DFT results

With PET-OMat-S (machine-learned potential), we obtain for Ti₃Co₂ [P4/mmm] (remark: without LO-TO splitting) a maximum zone-center phonon frequency (no LO-TO splitting) of 309 cm^-1.
With DFT (PBEsol), we obtain for Ba2GaSnAs [P21/m] (remark: without LO-TO splitting) a maximum zone-center phonon frequency (no LO-TO splitting) of 257 cm^-1.